Nb3Mo4 (space group No. 160), neutral antisite Mo on the Nb sublattice (Mo_{Nb}) (site 3 of 3), Mo-rich case, periodic cell with 28 atoms
functional: MACE-MPA-0 (machine-learned potential)
formation energy: -0.19 eV

LaB2C (space group R-3m), neutral La vacancy (3-fold site), 48-atom cell, from the pure elements
functional: PET-OMAD-S (machine-learned potential)
formation energy: 3.54 eV

Ca2Y3S6 (space group No. 12), neutral Ca-site vacancy (V_{Ca}), relative to the pure elements, supercell of 33 atoms
functional: HSE
remark: doubtful: it includes the strain energy of another functional's geometry
formation energy: 1.89 eV

ZrGaAl2 (space group No. 139), neutral Al-site vacancy (V_{Al}), relative to the pure elements, supercell of 36 atoms
functional: HSE
remark: doubtful: it includes the strain energy of another functional's geometry
formation energy: 2.79 eV

ZrMn6AlSn5 (space group No. 187), neutral antisite Al on the Sn sublattice (Al_{Sn}) (site 3 of 4), relative to the pure elements, supercell of 39 atoms
functional: GGA-PBEsol
formation energy: -0.10 eV

ZrTaIr6 (space group No. 123), neutral antisite Zr on the Ta sublattice (Zr_{Ta}), relative to the pure elements, supercell of 32 atoms
functional: rMS-RPBEl
remark: doubtful: it includes the strain energy of another functional's geometry
formation energy: -0.09 eV

Cu2MoCl6, neutral Cu-site vacancy (V_{Cu}) in a sheet, relative to the pure elements, supercell of 36 atoms
functional: HSE
remark: doubtful: it includes the strain energy of another functional's geometry
formation energy: 1.09 eV

SrPd2GeP (space group No. 107), neutral antisite P on the Pd sublattice (P_{Pd}), relative to the pure elements, supercell of 25 atoms
functional: MACE-MPA-0 (machine-learned potential)
formation energy: 1.52 eV

ordered TaW1.5Mo0.5N3 (space group No. 156), neutral N-site vacancy (V_{N}) (next to 3 Mo and 1 W), relative to the pure elements, supercell of 48 atoms
functional: WC
remark: doubtful: it includes the strain energy of another functional's geometry
formation energy: 1.88 eV

PdAgO3 (space group Cmmm), neutral Pd-on-Ag antisite (8-fold site), 30-atom cell, from the pure elements
functional: HSE
remark: doubtful: it includes the strain energy of another functional's geometry
formation energy: -0.54 eV

LaSnBi2 (space group No. 123), neutral Bi self-interstitial (Bi_{i}), relative to the pure elements, supercell of 32 atoms
functional: HSE
remark: doubtful: it includes the strain energy of another functional's geometry
formation energy: 1.39 eV

Ti4Ir3 (space group P-1), neutral Ti vacancy (site 5 of 5), 28-atom cell, Ti-rich
functional: LDA
remark: doubtful: it includes the strain energy of another functional's geometry
formation energy: 3.28 eV

Mo6IrCu (space group No. 200), neutral Ir-site vacancy (V_{Ir}), relative to the pure elements, supercell of 32 atoms
functional: r2SCAN+SOC
remark: doubtful: it includes the strain energy of another functional's geometry
formation energy: 3.52 eV

Zr2Ti2CrN5 (space group No. 160), neutral Zr-site vacancy (V_{Zr}) (site 1 of 2), relative to the pure elements, supercell of 40 atoms
functional: SevenNet-l3i5 (machine-learned potential)
formation energy: 2.95 eV

Rh2NiAl4 (space group R-3m), neutral Ni vacancy, 28-atom cell, from the pure elements
functional: MACE-MPA-0 (machine-learned potential)
formation energy: 1.47 eV

Y4Ga2O (space group No. 139), neutral O-site vacancy (V_{O}), relative to the pure elements, supercell of 35 atoms
functional: GGA-PBEsol
formation energy: 6.22 eV

ordered SnPtS1.5Se2.5 (space group No. 156), neutral Sn-site vacancy (V_{Sn}) (site 2 of 2), relative to the pure elements, supercell of 48 atoms
functional: r2SCAN+rVV10
formation energy: 4.52 eV

Nb5C2 (space group No. 2), neutral Nb-site vacancy (V_{Nb}) (site 1 of 3), C-rich case, periodic cell with 28 atoms
functional: r2SCAN+D3(BJ)
remark: doubtful: it includes the strain energy of another functional's geometry
formation energy: 3.75 eV

In2Ga3P4As (space group Cm), neutral In vacancy (next to 3 As and 1 P), 30-atom cell, from the pure elements
functional: vdW-DF3-opt1
remark: doubtful: it includes the strain energy of another functional's geometry
formation energy: 2.24 eV

InGaAl2N4 (space group Pm), neutral N vacancy (site 3 of 8), 32-atom cell, from the pure elements
functional: GGA-PBEsol
formation energy: 4.31 eV

VPt4Pd2 (space group C2/m), neutral V-on-Pt antisite (next to 3 Pd, 8 Pt and 1 V), 28-atom cell, from the pure elements
functional: GGA-PBEsol
formation energy: -1.13 eV

MgAgP (space group No. 216), neutral antisite P on the Mg sublattice (P_{Mg}), relative to the pure elements, supercell of 24 atoms
functional: r²SCAN
formation energy: 3.79 eV

MnIr3 (space group I4/mmm), neutral Ir-on-Mn antisite, 32-atom cell, Ir-rich
functional: BEEF-vdW
remark: doubtful: it includes the strain energy of another functional's geometry
formation energy: 0.19 eV

Sc4SbS2 (space group No. 11), neutral Sb-site vacancy (V_{Sb}), relative to the pure elements, supercell of 28 atoms
functional: GGA-PBEsol
remark: doubtful: it relaxed to a cell whose proportions differ from the given one's by over 8%
formation energy: 3.31 eV